Simulation summary

At the PET-OMat-S (machine-learned potential) level, a (100)-oriented monoclinic CoAsP surface (P2₁, No. 4) (5.2 Å thick) shows a specific surface energy of 0.80 J/m^2.
At the optB88-vdW level, V_Ge (q = 0) in tetragonal GePb₂ (I4̄m2, No. 119) (30-atom supercell, Pb-rich conditions) (remark: doubtful: it includes the strain energy of another functional's geometry) shows a defect formation energy of 0.59 eV.
At the DFT (r2SCAN) level, a (101̄0)-oriented wurtzite indium nitride surface (P6₃mc, No. 186) (6.2 Å thick) shows a VBM depth below vacuum of 5.26 eV.
According to GFN1-xTB (tight binding), SiGeC14 (Imm2) has a mean atomic volume of 7.1 Å^3/atom.
According to DFT (r2SCAN), Pt_Pd in pyrite-type palladium diarsenide (1 in every 8 substituted) has a cell length a of 6.026 Å, an average nearest-neighbor distance at the 6-coordinate dopant site of 2.513 Å and a change in cell volume per atom of -0.112 %.
At the r2SCAN+rVV10 level, a neutral In vacancy in InGaAl2N4 (P-42m) (32-atom cell) shows a calculated width of the largest electronic gap close to EF of 1.026 eV.
At the rev-vdW-DF2 level, orthorhombic ordered SnS₀.₅Se₀.₅ (Pmc2₁, No. 26) shows a cell length a of 4.110 Å, a length of lattice vector b of 4.416 Å, a lattice parameter c of 11.52 Å, a mass per unit volume of 5.537 g/cm^3, a nearest-neighbor distance averaged over all atoms of 2.694 Å and a mean spacing of neighbouring layers of 5.758 Å.
According to r2SCAN+rVV10, O_N (site 1 of 8) in monoclinic ordered Si₀.₅Ge₂.₅N₄ (Pm, No. 6) (1 in every 16 substituted) has a calculated width of the largest electronic gap close to EF of 2.252 eV and a calculated E_gap (HOMO-LUMO) of 0.000 eV.